DFT results

## BaCaMg (space group Imma)
DFT-r2SCAN results
E_form: -0.01 eV per atom

## AlB2P2Sb (space group P3m1)
PBEsol on HSE06 bands + spin-orbit coupling results
directionally averaged electron mobility at 300 K: 236.7 cm2/V·s
μe,ab (300 K): 240.8 cm2/V·s
electron mobility parallel to c at 300 K: 228.6 cm2/V·s
direction-averaged hole drift mobility at 300 K: 964.1 cm2/V·s
in-plane (ab) hole mobility at 300 K: 1346 cm2/V·s
hole mobility along the c axis at 300 K: 200.6 cm2/V·s

## GeSn2SiO8 (space group Cmm2), on the lattice of HfSn2SiO8
rSCAN results
computed band-gap energy: 1.34 eV

## Pb6CdTe7 (space group I4/mmm)
PET-OMAD-S (machine-learned potential) results
bulk elastic modulus: 42 GPa

## Al2TeSe4 (space group I4/m), -2% strain applied along the [110] axis
PET-OMAD-S (machine-learned potential) results
elastic strain energy: 1.254 meV/atom
uniaxial stress σ (positive in tension): -0.820 GPa

## Li3CeBi2 (space group P-3m1), +1.5% biaxial strain in the (10-10) plane, other dimensions held
r²SCAN+SOC results
highest spin moment of any atom: 1.020 μ_B
largest orbital moment magnitude on any atom: 0.229 μ_B

## Mg4SiGeO8 (space group F-43m)
MS1 results
atomic volume: 9.8 Å³ per atom

## Ga3B2P5 (space group R3m)
PET-OMat-S (machine-learned potential) results
E_form: -0.19 eV per atom

## Al5As2Sb3 (space group R3m), in the Ga5As2Sb3 lattice
MACE-MPA-0 (machine-learned potential) results
remark: without LO-TO splitting
highest optical phonon frequency at Γ: 321 cm-1

## Nb2MoRu4Ir (space group P4/mmm)
BEEF-vdW results
electronic density of states near the Fermi level (within about 0.2 eV): 1.126 states/eV per atom

## Sc2TaNbO8 (space group P2)
DFT-HSE06 results
computed smallest valence-to-conduction band gap at the same k-point: 5.372 eV
polycrystalline shear modulus in the Voigt-Reuss-Hill approximation: 78.12 GPa
Young's modulus (Voigt–Reuss–Hill average): 206.1 GPa
Poisson's ratio from the Hill-averaged bulk and shear moduli: 0.319
longitudinal sound speed in the polycrystalline material: 7.074 km/s
polycrystalline shear wave velocity: 3.648 km/s

## KClF6 (space group R-3)
DFT-PBEsol results
remark: without LO-TO splitting
highest optical phonon frequency at Γ: 583 cm-1

## Dy2O2Se (space group P-3m1)
DFT-HSE06 results
net magnetization: 2.00 μB/atom

## Hf4CN3 (space group Cmmm), in the Ti4CN3 lattice
DFT-HSE06 results
electronic density of states near the Fermi level (within about 0.2 eV): 0.186 states/eV per atom

## RbB2NbO6 (space group R-3)
AM05 results
remark: doubtful
hole effective mass mh* harmonically averaged over directions: 2.018 mₑ

## SnH4 (space group C2/c)
HSE06+D3 results
lowest optical-branch frequency at the BZ center (negative for an imaginary mode): 22.87 cm-1

## CdHgZn2Te4 (space group P-42m)
CAM-B3LYP results
computed smallest valence-to-conduction band gap at the same k-point: 3.520 eV

## Mg3Zn3Se5Te (space group P3m1)
r²SCAN-L results
atomic volume: 25.4 Å³ per atom

## FrAu3S2 (space group P-3m1), on the lattice of FrAg3S2
DFT-r2SCAN results
computed smallest valence-to-conduction band gap at the same k-point: 2.030 eV

## CsK2Na2H5 (space group C2/m)
DFT-r2SCAN results
ε(0): 9.7

## Sr2CuZnO4 (space group P4/mmm), biaxial ε∥ = -1%, (001) plane
DFT-r2SCAN results
strain along the (001) plane normal: 0.485 %

## Ca3Zn5O8 (space group P3m1)
DFT-r2SCAN results
lowest optical-branch frequency at the BZ center (negative for an imaginary mode): 22.71 cm-1
κl,avg (300 K): 6.910 W/(m·K)
in-plane (⊥ c) lattice thermal conductivity at 300 K: 8.784 W/(m·K)
c-axis component of the lattice thermal conductivity tensor at 300 K: 3.161 W/(m·K)
κl,avg (300 K, no isotope scattering): 7.041 W/(m·K)

## K2MgZnF6 (space group Fm-3m)
DFT-r2SCAN results
κl,avg (300 K): 4.016 W/(m·K)
κl,avg (300 K, no isotope scattering): 4.032 W/(m·K)

## Li2H4O2BrI (space group Pmm2), +0.5% uniaxial strain along [001]
evGW@r²SCAN results
computed band-gap energy: 7.18 eV